DFT results

r2SCAN meta-GGA gives a Zn atom (bonded to 4 O and 1 H; to 4 O without the defect; 1.88 Å from the defect) at an O vacancy holding one H (charge -1; as H on metal; the missing O was bonded to 1 In, 1 Ga and 1 Zn; nearest metals Ga at 1.8 Å, Zn at 2.1 Å, In at 2.6 Å, Zn at 2.7 Å and Zn at 3.3 Å) in glassy InGaZnO$_{4}$ (remark: such values missed their lab check; a learned potential made the glass; it may ionize in a larger cell; metals trap two of the electrons, and in HSE06 such forms are almost never as stable as charge +1; includes a lasting rearrangement of the glass) a ⁶⁷Zn C_Q of 31.1 MHz and an asymmetry η$_{Q}$ of the quadrupole coupling tensor of 0.39.